{"compound": "monoclinic WNb2Te6", "space_group": "No. 12", "method": "r²SCAN+rVV10", "states at Fermi level with spin-orbit coupling [per eV per atom]": 0.30}
{"compound": "OsCl6", "space_group": "P-31m", "method": "r²SCAN+rVV10", "volume [Å³/atom]": 23}
{"compound": "tetragonal RhNiBaGe2", "space_group": "No. 119", "method": "DFT-r2SCAN", "resistivity times mean free path along worst axis [×10⁻¹⁶ Ω m²]": 45.5, "spin polarisation of current [%]": 14}
{"compound": "Nb3FeN", "space_group": "Cmcm", "method": "DFT-r2SCAN", "resistivity times mean free path along worst axis [×10⁻¹⁶ Ω m²]": 26.0}